First-principles data

DD-RSH-CAM predicts that carbon incorporated on the germanium sublattice (C_Ge) in Ge4Se3S (P-1) (an ordered alloy, on the 2i site with 3 Se neighbours at a mean 2.55 Å) (remark: a charge may not be stable) has a (2+/+) charge transition level above the VBM of 0.17 eV and a (2+/+) charge transition level below the CBM of 1.25 eV. transition-state theory on r²SCAN+rVV10 predicts that the reaction SiH4(g) + H* → SiH3* + H2(g) (exchange with a surface group; the molecule's Si atom gives one of its own H atoms to the leaving group, and takes the surface's) at a surface Ge atom on hydrogen-covered germanium (111) surface (1.25 nm² cell) (remark: not checked against measurements) has a log10 of the rate in s⁻¹ per unoccupied site for gas-phase reactant at 1 Torr crossing the barrier at 300 °C of -14.0, a log10 of the rate in s⁻¹ per unoccupied site for gas-phase reactant at 1 Torr crossing the barrier at 400 °C of -11.0 and a log10 of the rate in s⁻¹ per unoccupied site for gas-phase reactant at 1 Torr crossing the barrier at 500 °C of -8.8.